Computed values

compound & case & theory & remark & result \\
\hline
MoBr$_4$/SiH$_4$/H$_2$ thermal ALD of MoSi$_2$ (dosed in that order) on Si-terminated t-MoSi$_2$(112) (t = tetragonal) & doses: 10 Pa for 2 s then 100 Pa for 10 s then 100 Pa for 10 s, with 5 s purges & a mean-field microkinetic model on rev-vdW-DF2 (worse than guessing on published processes) & this model missed its lab check; growth from the precursor alone may be false; some by-products' volatility is assumed; saturation is unsure, as dense layers rebuild the surface; rests on which adsorbates are assumed to crowd each other; the precursor may go on decomposing, so the real window may end far lower; the film may be impure; a dose's limit may be the assumed depth at some temperatures & lower limit of the ALD temperature window (scanned from 50 to 400 °C) 300 °C; T$_{max}$ of the ALD window (temperature scan from 50 to 400 °C) 400 °C \\
gaseous Ir(NMe2)2 & name: bis(dimethylamido)iridium & ωB97M-V//ωB97X-D3(BJ) & not checked against measurements; spin-contaminated & vertical ionization potential 7.37 eV \\